We ran HSE06 hybrid DFT on Sn2Ge9Si4 (C2221) and found that its theoretical VBM–CBM gap is 1.14 eV.